Computed values

compound; symmetry; system; theory; remark; result
clean InP(001)-2×4 with mixed dimers; -; neutral Si atom on P's site, 2.77 nm² cell; r2SCAN+rVV10; a carrier lies partly on the slab's underside; "Bader charge of the Si atom (in the top atomic layer) -0.34 e; Bader charge of the Si atom (in the third atomic layer) -0.49 e; Bader charge of the Si atom (in the fifth atomic layer) -0.42 e; Bader charge of the Si atom (in the seventh atomic layer) -0.43 e"
cubic Y2O3; Ia-3; Si dopant on an O site; r²SCAN; "this charge state isn't settled; may be far off, from a poor partition"; "Bader charge on Si for defect charge state q = +6 3.29 e; Bader charge on Si for defect charge state q = +5 3.29 e; Bader charge on Si for defect charge state q = +4 1.82 e; Bader charge on Si for defect charge state q = +3 1.79 e; Bader charge on Si for defect charge state q = 0 -0.84 e; Bader charge on Si for defect charge state q = -2 -1.93 e"